Within ωB97X-D3(BJ), the reactant complex (RC) of the protolysis NbCl5(g) + H2O2(g) → Nb(OOH)Cl4(g) + HCl(g) (singlet) is found to have a Nb–Cl distance (bond broken in the reaction) of 2.36 Å, a niobium-chlorine bond order from Mayer analysis for the bond that the reaction breaks of 1.01, a H–O distance (bond broken in the reaction) of 0.98 Å, a hydrogen-oxygen bond order from Mayer analysis for the bond that the reaction breaks of 0.93, a d(Nb–O) for the bond formed by the reaction of 2.36 Å and a MBO of the Nb–O bond that forms in the reaction of 0.34.
Within ωB97X-D3(BJ), the gas-phase protolysis Nb((CH3)3CN)(N(CH3)2)3 + HCl → Nb((CH3)3CN)(N(CH3)2)2Cl + HN(CH3)2 is found to have a r_Nb–Cl (new bond in product 1) of 2.36 Å, a Mayer bond order (MBO) of the newly formed Nb–Cl bond in the first product of 0.91, a Hirshfeld charge of Nb in the first product of 0.74 e, a r(H–N) for the bond formed in the second product of 1.01 Å and a second-product Mayer bond order for the newly created H–N bond of 0.98.
Within ωB97X-D3(BJ), the reactant-complex minimum on the gas-phase potential energy surface for the protolysis NbCl5 + CH3CH(CH3)OH → Nb(CH3CH(CH3)O)Cl4 + HCl (singlet) is found to have a Nb–Cl distance (bond broken in the reaction) of 2.33 Å, a niobium-chlorine bond order from Mayer analysis for the bond that the reaction breaks of 1.06, a H–O distance (bond broken in the reaction) of 0.97 Å, a hydrogen-oxygen bond order from Mayer analysis for the bond that the reaction breaks of 0.93, a d(Nb–O) for the bond formed by the reaction of 2.26 Å and a MBO of the Nb–O bond that forms in the reaction of 0.30.
Within ωB97X-D3(BJ), the gas-phase ligand exchange Nb((CH3)3CN)(N(CH3)2)3 + AlCl3 → Nb((CH3)3CN)(N(CH3)2)2Cl + Al(N(CH3)2)Cl2 is found to have a r_Nb–Cl (new bond in product 1) of 2.36 Å, a Mayer bond order (MBO) of the newly formed Nb–Cl bond in the first product of 0.91, a Hirshfeld charge of Nb in the first product of 0.74 e, a r(Al–N) for the bond formed in the second product of 1.75 Å, a second-product Mayer bond order for the newly created Al–N bond of 1.25 and a Hirshfeld atomic charge of Al in the second reaction product of 0.55 e.
Within ωB97X-D3(BJ), the metathesis reaction NbCl5 + AlI3 → NbCl4I + AlClI2 in the gas phase is found to have a r(Nb–Cl) of the reacting bond in the first reactant of 2.30 Å, a Mayer's bond order for the reacting niobium-chlorine bond in the first-listed reactant of 1.13, a Hirshfeld atomic charge on niobium in reactant 1 of 0.74 e, a length of the reacting Al–I bond in the second reactant of 2.43 Å, a MBO(Al–I) for the reacting bond in the second reactant of 1.29 and a Hirshfeld charge on Al in the second reactant of 0.35 e.